1. rutile TiO2 with 1 Bi for Ti and 1 F for O in 8 formula units, lowest arrangement found, stress-free, space group Cm, the ideal rutile cell's axes a ≤ b, single domain at 0 K and fixed strain: r²SCAN+rVV10 with PBEsol's Born charges and ε∞ (remark: this method missed its lab check; undoped rutile TiO2 comes out much too soft) large-signal permittivity along c over ±1 MV/cm 67.0, polarization change ΔP from 0 to 1 MV/cm along the stiffer of the ±c directions 5.74 μC cm⁻², volumetric energy density stored at a c-axis bias of 1 MV/cm of the stiffer polarity 2.85 J/cm³, P(1 MV/cm) − P(0) along c in the softer sense 5.95 μC cm⁻², energy storage density at 1 MV/cm in the softer direction along the c axis 3.00 J/cm³
2. anatase TiO2:Ta,N (2 Ta replacing Ti, 2 N replacing O, 8-formula-unit cell), lowest-energy configuration found, relaxed to zero stress, space group P2221, parent anatase axes with a ≤ b, single domain at 0 K and constant strain: r²SCAN+rVV10 with PBEsol's Born charges and ε∞ (remark: this method missed its lab check) ε_r along b between E = −1 and +1 MV/cm 58.9, field-induced polarization along b at 1 MV/cm 5.13 μC cm⁻², b-axis energy storage density (ESD) at 1 MV/cm 2.56 J/cm³
3. anatase TiO2, (112) film at +3% biaxial strain, space group C2/c, the ideal anatase cell's axes a ≤ b, single domain at 0 K and fixed strain: LDA (remark: the same calculation in r2SCAN+rVV10 missed its lab check) out-of-plane differential permittivity averaged over fields from −1 to +1 MV/cm 43.2, through-thickness polarization induced by a 1 MV/cm field 3.74 μC cm⁻², energy density ∫E dP on charging to 1 MV/cm along the surface normal 1.87 J/cm³
4. perovskite-type SrHfO3 with 2 N and 1 vacancy, both on the O sublattice, per 8 formula units, most favorable arrangement found, cell and ions relaxed, space group P1, pseudo-cubic axes with a ≤ b ≤ c, monodomain fixed-strain response at 0 K: LDA (remark: not checked against measurements) ε_r along b between E = −1 and +1 MV/cm 28.6, field-induced polarization at 1 MV/cm along the b axis, for the stiffer field polarity 2.44 μC cm⁻², energy stored per unit volume in a 1 MV/cm field along the stiffer of the ±b directions 1.22 J/cm³, field-induced polarization at 1 MV/cm along b in the softer sense 2.45 μC cm⁻², charged energy density for a b-axis field of 1 MV/cm with the dielectrically softer polarity 1.22 J/cm³
5. SrHfO3-based perovskite alloy with 1 Ga on the Hf sublattice and 1 F on the O sublattice per 8 formula units, most favorable arrangement found, cell and ions relaxed, space group P1, pseudo-cubic axes with a ≤ b ≤ c, monodomain fixed-strain response at 0 K: r²SCAN+rVV10 with PBEsol's Born charges and ε∞ (remark: not checked against measurements) large-signal permittivity along c over ±1 MV/cm 27.6, polarization change ΔP from 0 to 1 MV/cm along the stiffer of the ±c directions 2.35 μC cm⁻², volumetric energy density stored at a c-axis bias of 1 MV/cm of the stiffer polarity 1.17 J/cm³, P(1 MV/cm) − P(0) along c in the softer sense 2.36 μC cm⁻², energy storage density at 1 MV/cm in the softer direction along the c axis 1.18 J/cm³
6. SrHfO3 (perovskite, 8 f.u.) with Ta-for-Hf substitution (×2) and Sr vacancy (×1), most favorable arrangement found, cell and ions relaxed, space group P1, pseudo-cubic axes with a ≤ b ≤ c, monodomain fixed-strain response at 0 K: r²SCAN+rVV10 with PBEsol's Born charges and ε∞ (remark: not checked against measurements; the cell is polar, so this may be a frozen ferroelectric's response) ε_r along b between E = −1 and +1 MV/cm 35.2, field-induced polarization at 1 MV/cm along the b axis, for the stiffer field polarity 3.01 μC cm⁻², energy stored per unit volume in a 1 MV/cm field along the stiffer of the ±b directions 1.50 J/cm³, field-induced polarization at 1 MV/cm along b in the softer sense 3.04 μC cm⁻², charged energy density for a b-axis field of 1 MV/cm with the dielectrically softer polarity 1.52 J/cm³
7. anatase TiO2 with 2 Sr for Ti and 2 O vacancies in 8 formula units, lowest arrangement found, stress-free, space group P-1, the ideal anatase cell's axes a ≤ b, single domain at 0 K and fixed strain: PBEsol (remark: the same calculation in r2SCAN+rVV10 missed its lab check; the anatase cell is probably only metastable; the anatase cell is partly reconstructed) large-signal permittivity along c over ±1 MV/cm 16.8, induced polarization ΔP_c (E ∥ c, 1 MV/cm) 1.40 μC cm⁻², energy stored per unit volume in a 1 MV/cm field parallel to c 0.70 J/cm³
8. TiO2 in the rutile structure with Ti partially replaced by Ga and P (1 and 1, respectively, in 8 formula units), lowest-energy config. found, zero-stress cell, s.g. Cm, ideal-rutile axes a ≤ b, monodomain, const. strain, 0 K: r²SCAN+rVV10 with PBEsol's Born charges and ε∞ (remark: this method missed its lab check; functionals give different space groups; the cell is polar, so this may be a frozen ferroelectric's response; undoped rutile TiO2 comes out much too soft) ε_r along b between E = −1 and +1 MV/cm 85.5, field-induced polarization at 1 MV/cm along the b axis, for the stiffer field polarity 7.47 μC cm⁻², energy stored per unit volume in a 1 MV/cm field along the stiffer of the ±b directions 3.51 J/cm³, field-induced polarization at 1 MV/cm along b in the softer sense 7.49 μC cm⁻², charged energy density for a b-axis field of 1 MV/cm with the dielectrically softer polarity 3.49 J/cm³